CrPt4Cu3 (I4/mmm) by PBEsol+DMFT → long-time d-shell moment in the paramagnet (maximum over sites) 3.066 μ_B, largest instantaneous d-shell magnetic moment 3.400 μ_B